Calculated properties

ferroelectric LiNbO3 (space group No. 161), gallium substituting for lithium, using elemental reference phases for the atomic chemical potentials by HSE06 (remark: not checked against measurements) → defect formation energy with E_F halfway between the VBM and CBM -0.46 eV
zinc-blende GaAs (space group F-43m), Pd on Ga's site, charge -1, spin 1, about C3v symmetry, nucleus: As with 4 Ga at 2.45 to 2.47 Å, 6.18 Å from the atom with the most spin, mean of 6 alike by HSE06 (remark: the ground state is unsure; sensitive to the k-mesh; rough, as it's sensitive to the k-mesh) → ⁷⁵As nuclear quadrupole coupling constant -7.30 MHz, asymmetry parameter η 0.48
hexagonal GaN (space group No. 186), indium on the gallium sublattice at a threading edge dislocation with b = 1/3⟨11-20⟩, Burgers vector 1/3⟨11-20⟩, line along [0001], glide plane (1-100), core structure: 8 ring, one defect per 10.4 Å of line by HSE06 on r2SCAN geometries (remark: not checked against measurements) → stable q (core site, E_F − E_V = E_g/2) 0.00 e, equilibrium charge state q in the bulk for E_F = E_VBM + E_g/2 0.00 e
SiH2I2* → SiHI2* + H* over RuSi(110) in the CsCl structure type, Ru/Si-terminated, carrying 2.1 TMM/nm², 0.97 nm² cell, tmm: trimethylenemethane by harmonic transition-state theory on RPBE//rev-vdW-DF2 (remark: the surface itself rearranges; the layer rearranges into a higher form than its reference, and a lower one may exist; it may split as it lands; the barrier may be too low, as DFT didn't follow the whole path; the reactant is unbound in this method, so this means little) → log10 of the forward rate constant in s⁻¹ at 200 °C 12.2, log10 of the forward rate constant in s⁻¹ at 300 °C 12.4, log10 of the forward rate constant in s⁻¹ at 400 °C 12.5
Re (space group P63/mmc), free-standing 0.72 nm thick (10-10) film, 6 atomic layers, both faces Re-terminated and cut 0.80 Å above the next layer, 300 K, current along [0001] by r²SCAN (remark: not checked against measurements) → ballistic conductance per unit width 9.71 G₀/nm, ballistic conductance per unit cross-sectional area 1.05 ×10¹⁵ S/m², ballistic conductance per area normalized to the bulk value 0.694, electrical conductivity normalized to the bulk value for the same constant relaxation time 0.382
(110)-oriented Si slab terminated with one H per top atom and then given 4.8 F-for-H substitutions per nm², recoil ejection of SiF from the surface, recoil group: whole SiF, direction: outward normal, Si-Si bonds to surface: 3, depth of group's Si below highest atom: 1.29 Å, cell: 1.25 nm², temperature: 0 K by r2SCAN molecular dynamics (remark: this method missed its lab check on differences between elements' cohesive energies; a weaker kick sends it skimming sideways, and might free it in the end; the threshold for a recoil of one of its atoms alone could be quite different) → critical recoil energy 9.25 eV, ratio of threshold recoil energy to frozen-atom removal energy 1.41
hydroxylated anatase TiO2(001) (4.7 terminal OH nm⁻²), reaction O-TiF3* + H2O → O-TiF2(OH)* + HF (co-reactant's ligand exchange; following O-H* + TiF4 → O-TiF3* + HF; the grafted Ti is bonded to one O and one OH of the surface), 1.28 nm² surface cell by RPBE//r2SCAN+rVV10 (remark: not checked against measurements) → reactant adsorption energy (negative if bound) -0.15 eV, energy of the separated products relative to the separated reactants 0.51 eV, overall reaction energy at the best site found, separated reactants to separated products 0.67 eV, product-complex energy relative to the separated reactants (products adsorbed, not yet desorbed) 0.33 eV, energy cost of desorbing the gaseous product from the surface 0.18 eV
rupture of the Si-N bond between Si(NH2)2 and NH in ring Si(NH2)2NH(SiH2NH)3 (cluster model of silicon nitride) by HF with H3O⁺ in water, 3 additional explicit water molecules, 1 M preassociated etchant, associative pathway by PBE0-D3(BJ)/SMD//B3LYP-D4 (remark: this method missed its lab check; the change with temperature is unreliable; another path, with a much lower barrier, may be taken instead; ωB97M-V's Si-N barriers are far below those from measured etch rates) → log10(k_Eyring/s⁻¹) per bond at 80 °C with 1 mol/L pre-associated etchant 6.3
low-density amorphous InGaZnO4 (5.53 g/cm³), O vacancy with one H 2.6 Å away (charge 0; as H on metal; the missing O was bonded to 1 Ga and 3 Zn; the metals nearest to the vacant site are Ga at 2.0 Å, Zn at 2.3 Å, Zn at 2.6 Å, Zn at 2.8 Å and Zn at 3.3 Å) by HSE06 (remark: not checked against measurements; a learned potential made the glass; the structure isn't a minimum in HSE06; it may ionize in a larger cell) → energy of charge state q minus the mean energy of states q−1 and q+1 (q is never stable when positive) 0.54 eV
SiHCl3 on Ni/Si-terminated NiSi(111) with 8.6 preadsorbed CO per nm², surface cell area 1.16 nm² by rev-vdW-DF2 (remark: this method missed its lab check on clean surfaces; the surface itself rearranges) → ΔE_ads (negative for stable adsorption) -0.38 eV, ΔE_ads relative to the clean surface (positive = weaker adsorption) 0.03 eV
In-Zn-O in the amorphous phase (In:Zn at. ratio 2:1), O atom (neighbours Zn at 1.87 Å (which has 4 O), Zn at 1.90 Å (4 O), Zn at 1.92 Å (4 O); 3.44 Å from the defect) at an O vacancy holding one H (charge -1; as H on metal; the missing O was bonded to 3 In; nearest metals In at 1.8 Å, In at 2.0 Å, In at 3.0 Å, In at 3.5 Å and Zn at 3.5 Å) by LAK on r2SCAN geometries (remark: such values missed their lab check; a learned potential made the glass; it may ionize in a larger cell; metals trap two of the electrons, and in HSE06 such forms are almost never as stable as charge +1; includes a lasting rearrangement of the glass) → ¹⁷O quadrupole coupling constant (C_Q) 4.11 MHz, electric field gradient asymmetry parameter 0.66
reaction Rh(EtCp)(chd)* + O* → Rh(cyclo[CH2CHCHCHCHCH])(EtCp)* + OH* on Rh(111) precovered with 7.6 O per nm², 1.57 nm² cell, chd: 1,3-cyclohexadiene by r2SCAN+rVV10//rev-vdW-DF2 (remark: the same calculation in rev-vdW-DF2 missed its lab check on clean surfaces' barriers; the layer has a lower arrangement that the search missed; the search may have missed a lower arrangement of the layer; the slab's lower magnetic state isn't used; it binds differently on the clean surface; the clean surface's cell may differ in width) → change in transition-state energy from the clean surface, with both energies relative to the gas 0.73 eV